## Fe5Zn (space group Cmmm), (010) surface, 17.8 Å film
r2SCAN results
remark: doubtful: it includes the strain energy of another functional's geometry
surface energy σ: 2.66 J m-2